| Compound | Symmetry | Theory | Modulus of rigidity [GPa] | Young modulus [GPa] |
|---|---|---|---|---|
| V<sub>4</sub>SiC<sub>3</sub> | No. 194 | DFT (r2SCAN) | 154 | 384 |